Simulation summary

We ran r2SCAN on HfN5Zr5 (C2/m, no. 12) and found that its crystal density is 8.13 g cm⁻³, its formation energy with respect to competing phases is 15 meV atom⁻¹, its E_coh is 7.13 eV atom⁻¹ and its density of states at the Fermi level is 0.40 per eV per atom.
When Li11TiP5 (Cm) is calculated with PBEsol, the crystal density is 1.82 g cm⁻³ and the formation energy with respect to competing phases is 41 meV atom⁻¹.
When Ba2O6TeZn (R-3m, no. 166) is calculated with r2SCAN, the crystal density is 6.63 g cm⁻³, the formation energy with respect to competing phases is -41 meV atom⁻¹ and the E_coh is 4.69 eV atom⁻¹.
When Ge2La3O14SbZn3 (P3, no. 143) is calculated with r2SCAN, the crystal density is 5.83 g cm⁻³, the formation energy with respect to competing phases is 0 meV atom⁻¹ and the E_coh is 5.30 eV atom⁻¹.
We ran r2SCAN+rVV10 on GaSiSr2Zn2 (Fmmm, no. 69) and found that its crystal density is 4.59 g cm⁻³, its formation energy with respect to competing phases is 52 meV atom⁻¹, its E_coh is 2.94 eV atom⁻¹ and its density of states at the Fermi level is 0.61 per eV per atom.
When Au2Ga2Sr (P4/nmm, no. 129) is calculated with r2SCAN, the crystal density is 9.66 g cm⁻³, the formation energy with respect to competing phases is -20 meV atom⁻¹, the E_coh is 3.49 eV atom⁻¹ and the density of states at the Fermi level is 0.41 per eV per atom.
We ran r2SCAN on MgZnS2 (P-4m2) and found that its crystal density is 3.03 g cm⁻³, its formation energy with respect to competing phases is 29 meV atom⁻¹ and its E_coh is 3.56 eV atom⁻¹.
We ran r2SCAN on χ-C2Fe5 and found that its crystal density is 7.66 g cm⁻³, its formation energy with respect to competing phases is 173 meV atom⁻¹, its E_coh is 5.33 eV atom⁻¹ and its density of states at the Fermi level is 0.46 per eV per atom.
We ran r2SCAN on BaIn2O4 (P2_1/c, no. 14) and found that its crystal density is 6.91 g cm⁻³, its formation energy with respect to competing phases is 20 meV atom⁻¹ and its E_coh is 4.75 eV atom⁻¹.
When Bi4InTe7 (P-3m1) is calculated with r2SCAN+rVV10, the crystal density is 7.50 g cm⁻³, the formation energy with respect to competing phases is 19 meV atom⁻¹, the E_coh is 2.81 eV atom⁻¹ and the density of states at the Fermi level is 0.33 per eV per atom.
We ran PBEsol on C3Cr2Ta2 (R-3m, no. 166) and found that its crystal density is 11.29 g cm⁻³, its formation energy with respect to competing phases is 92 meV atom⁻¹ and its density of states at the Fermi level is 0.49 per eV per atom.
When AlCo6Fe5 (Immm, no. 71) is calculated with r2SCAN, the crystal density is 7.99 g cm⁻³, the formation energy with respect to competing phases is 1 meV atom⁻¹, the E_coh is 4.88 eV atom⁻¹ and the density of states at the Fermi level is 0.19 per eV per atom.
We ran r2SCAN on CuRuY (Pnma, no. 62) and found that its crystal density is 7.83 g cm⁻³, its formation energy with respect to competing phases is 207 meV atom⁻¹, its E_coh is 4.85 eV atom⁻¹ and its density of states at the Fermi level is 0.45 per eV per atom.
When As2CuGa3Te2 (C2, no. 5) is calculated with r2SCAN, the crystal density is 5.61 g cm⁻³, the formation energy with respect to competing phases is 42 meV atom⁻¹ and the E_coh is 3.19 eV atom⁻¹.
We ran r2SCAN on CoCuGe2Ni (P3m1, no. 156) and found that its crystal density is 8.31 g cm⁻³, its formation energy with respect to competing phases is 194 meV atom⁻¹, its E_coh is 4.16 eV atom⁻¹ and its density of states at the Fermi level is 0.46 per eV per atom.
We ran r2SCAN on B2Fe5Si (I4/mcm, no. 140) and found that its crystal density is 6.94 g cm⁻³, its formation energy with respect to competing phases is -3 meV atom⁻¹, its E_coh is 5.31 eV atom⁻¹ and its density of states at the Fermi level is 0.52 per eV per atom.